Computed values

r²SCAN+D3(BJ) predicts that Na2HgSiSSe3 in Cm has an electron effective mass m* of 0.20 mₑ.

HSE06 hybrid DFT gives GeLa4Mg3 in P4/mmm, No. 123 (biaxially strained by +0.5% in the (110) plane) a density of electronic states g(E) within roughly 0.2 eV on either side of the Fermi level of 0.657 states/eV per atom.

DFT (PBEsol) gives LaO6Sr2Ta in C2/m, No. 12 (biaxially strained by -3% in the (001) plane) an average volume per atom of 14.5 Å3/atom.

optB86b-vdW gives Mn4NiTa5 in P4/mmm, No. 123 (biaxially strained by +1% in the (001) plane) a theoretical E_gap of 0.00 eV.

PET-OMat-S+D3(BJ) (machine-learned potential) gives AlGa2In2Sb5 in C2, No. 5 an average volume per atom of 31.2 Å3/atom.

DFT-LDA predicts that RbAgC2N2 in R-3m has an average volume per atom of 23.3 Å3/atom.

GW (G0W0 from HSE06) gives BaO4Sr in C2/m, No. 12 a theoretical E_gap of 6.12 eV.

TASK gives OSn in Pmn21, No. 31 (biaxially strained by -1.5% in the (100) plane) an electron effective mass m* of 0.36 mₑ.